DFT results

| Compound | Symmetry | Case | Method | Remark | Result |
|---|---|---|---|---|---|
| CuAu-ordered GaSb₀.₅As₀.₅ | P4̄m2, No. 115 | - | DFT-LDA | - | formation energy -0.2 eV/atom |
| AgCdPO₄ | Cmcm, No. 63 | - | MACE-MPA-0+D3(BJ) (machine-learned potential) | without LO-TO splitting | highest zone-center phonon 1006 cm-1 |
| ordered Sn₀.₅Si₀.₅O₂ | Pc, No. 7 | +2% equibiaxial strain in (001) | rigid-ion Morse (force field) | doubtful: it relaxed to a cell whose proportions differ from the given one's by over 8% | energy relative to the unstrained cell 9.244 meV/atom; mean in-plane stress, positive in tension 4.393 GPa |
| V₂O₂Te | I4₁md, No. 109 | - | SCAN | doubtful: it includes the strain energy of another functional's geometry | formation energy -1.6 eV/atom |